Crystal & Symmetry & Case & Method & Remark & Result \\
\hline
PZT 50/50 & I4mm & (110) surface, ZrTiO$_{4}$-terminated, with Pb$_{2}$O$_{2}$ beneath, from the bulk band edges & r2SCAN & - & ionization potential 5.22 eV \\
α-Al2O3 & R-3c & C on O's site, in the growth that favours it most & r2SCAN with HSE06 band edges & further charges may be stable & E$_{f}$(q = +3, E$_{F}$ = E$_{VBM}$) -3.14 eV; E$_{f}$(q = +2, E$_{F}$ = E$_{VBM}$) -0.78 eV; E$_{f}$(q = +1, E$_{F}$ = E$_{VBM}$) 1.91 eV; E$_{f}$(q = 0, E$_{F}$ = E$_{VBM}$) 4.97 eV; E$_{f}$(q = -1, E$_{F}$ = E$_{VBM}$) 8.57 eV; E$_{f}$(q = -2, E$_{F}$ = E$_{VBM}$) 14.43 eV \\
aluminum thiophosphate & P-42c & Cl substituting for S (Cl$_{\mathrm{S}}$) & r2SCAN+rVV10 with HSE06 band edges & - & number of unpaired electrons in the +1 charge state 0.00; number of unpaired electrons in the 0 charge state 1; number of unpaired electrons in the -1 charge state 0.00 \\
Ge3O4 & P42/mbc & O vacancy, site 8g at 0.33 0.83 0.25 & DD-RSH-CAM & further charges may be stable & (+/2+) defect level above the top of the valence band 1.13 eV; (+/2+) defect level below the bottom of the conduction band 2.74 eV; (0/+) defect level above the top of the valence band 1.83 eV; (0/+) defect level below the bottom of the conduction band 2.04 eV; (−/0) defect level above the top of the valence band 2.62 eV; (−/0) defect level below the bottom of the conduction band 1.25 eV \\
hexagonal lanthanum oxide & - & N–vacancy pair moving on the O sublattice, charge state -1 & r2SCAN & At the highest saddle the closed shell isn't the lowest electronic state; this method missed its lab check & ΔE$_{m}$ for migration in the (0 0 1) plane 1.85 eV \\
monoclinic aluminum niobate & - & F substituting for O (F$_{\mathrm{O}}$), 4i, frac. coords. 0.37 0 0.81, growth conditions minimizing the defect's E$_{form}$ & r2SCAN with HSE06 band edges & further charges may be stable & defect formation energy E^f for a mid-gap Fermi level -0.89 eV \\
C40 tantalum disilicide & P6$_{2}$22 & (10-11) surface, terminated by half a plane of Si, with Si beneath & r2SCAN & - & surface energy 1.99 J m⁻² \\
gold(II) sulfate & Pbca & - & HSE06 & - & theoretical E$_{g}$ (1L) 3.24 eV \\
CaCu$_{2}$O$_{4}$ & I4$_{1}$/a & Cl substituting for O (Cl$_{\mathrm{O}}$) & HSE06 & further charges may be stable & (0/+) defect level above the top of the valence band 1.50 eV; (0/+) defect level below the bottom of the conduction band 0.77 eV \\
rosiaite-type calcium metaantimonate & - & La substituting for Ca (La$_{\mathrm{Ca}}$), growth conditions most conducive to defect formation & r2SCAN with HSE06 band edges & further charges may be stable & defect formation energy E^f for a mid-gap Fermi level -1.09 eV \\
Fe$_{5}$CoAl$_{6}$ & P2/m & (011) surface, terminated by half a plane of Co, with Al beneath & r2SCAN & - & surface energy 2.27 J m⁻² \\
carbon & Fd-3m & substitutional Ge neighboring substitutional Ge (Ge$_{\mathrm{C}}$–Ge$_{\mathrm{C}}$) & HSE06 & shallow levels aren't counted & max. stable charge state 1 e; most negative thermodynamically stable charge state 0 e \\
stibioclaudetite (SbAsO3) & P21/c & self-trapped hole & r2SCAN+rVV10 & - & self-trapping energy 0.41 eV; energy level above the valence band maximum 1.38 eV; lattice deformation energy 0.97 eV; activation energy for hopping 0.20 eV \\
Cd4SeS3 & R3m & Se vacancy & r2SCAN+rVV10 with HSE06 band edges & further charges may be stable & (0/2+) defect level above the top of the valence band 0.67 eV; (0/2+) defect level below the bottom of the conduction band 1.04 eV \\
manganese tetrafluoride & I4$_{1}$/a & (101) surface, terminated by 2 F (out of 3 F), with F, F (out of 3 F) and Mn beneath, from the bulk band edges & HSE06 & - & conduction band minimum below the vacuum level 7.70 eV \\
BaSc$_{2}$Te$_{4}$ & Pnma & Sc vacancy defect (v$_{\mathrm{Sc}}$), 4c site at fractional coordinates (0.06, 0.25, 0.39), growth optimized for forming this defect & r2SCAN+rVV10 with HSE06 band edges & further charges may be stable & E$_{f}$(q = +1, E$_{F}$ = E$_{VBM}$) 1.89 eV; E$_{f}$(q = -1, E$_{F}$ = E$_{VBM}$) 2.15 eV; E$_{f}$(q = -2, E$_{F}$ = E$_{VBM}$) 2.42 eV; E$_{f}$(q = -3, E$_{F}$ = E$_{VBM}$) 2.81 eV \\
Ba$_{2}$Y(CO$_{3}$)$_{2}$F$_{3}$ & Pbcn & N substituting for O (N$_{\mathrm{O}}$), 8d site (0.2, 0.12, 0.86), growth conditions most favorable to the defect & r2SCAN with HSE06 band edges & - & E$_{f}$(q = +1, E$_{F}$ = E$_{VBM}$) 1.76 eV; E$_{f}$(q = 0, E$_{F}$ = E$_{VBM}$) 2.90 eV; E$_{f}$(q = -1, E$_{F}$ = E$_{VBM}$) 6.01 eV \\
stannite copper cadmium tin selenide & I-42m & Sn antisite on the Cu site (Sn$_{\mathrm{Cu}}$) & r2SCAN with HSE06 band edges & further charges may be stable & (2+/3+) defect level above the top of the valence band 0.17 eV; (2+/3+) defect level below the bottom of the conduction band 0.44 eV; (+/2+) defect level above the top of the valence band 0.34 eV; (+/2+) defect level below the bottom of the conduction band 0.27 eV; (0/+) defect level above the top of the valence band 0.60 eV; (0/+) defect level below the bottom of the conduction band 0.00 eV \\
Au$_{2}$GeS$_{3}$ & Cmc2$_{1}$ & neutral Ge vacancy defect (v$_{\mathrm{Ge}}$), in the germanium-rich limit & r2SCAN+rVV10 & - & E$_{f}$ 2.99 eV \\
CdZn$_{4}$Se$_{4}$S & Imm2 & Al substituting for Zn (Al$_{\mathrm{Zn}}$), 4d (0, 0.4, 0.02), growth limit minimizing the defect's ΔH$_{f}$ & r2SCAN with HSE06 band edges & - & defect formation energy E^f for a mid-gap Fermi level -0.24 eV \\
tantalum oxynitride & C2/m & N–O exchange defect, charge: 0 & r2SCAN & - & antisite pair formation energy (nearby sites) 0.37 eV \\
ordered Hf$_{0.5}$Zr$_{0.5}$O$_{2}$ & P-1 & (001) surface, O-terminated, with O and Zr beneath & r2SCAN & - & occupied surface-state level above the bulk VBM 0.27 eV; mean in-plane tensile surface stress 3.2 N/m \\
ZrGe$_{2}$O$_{6}$ & C2/c & F substituting for O (F$_{\mathrm{O}}$), 8f (0.13, 0.49, 0.95), growth conditions giving the lowest defect formation energy & r2SCAN with HSE06 band edges & further charges may be stable & E$_{f}$(q = +1, E$_{F}$ = E$_{VBM}$) -2.74 eV; E$_{f}$(q = 0, E$_{F}$ = E$_{VBM}$) 2.25 eV; E$_{f}$(q = -1, E$_{F}$ = E$_{VBM}$) 5.24 eV \\
Ni$_{2}$VTeSe$_{2}$ & P2$_{1}$/m & - & r2SCAN+rVV10 & - & overall nucleus-to-nucleus thickness of the 2D sheet 3.54 angstrom; interlayer d-spacing of the bulk 6.50 angstrom; shortest distance between atoms in adjacent layers 3.70 angstrom \\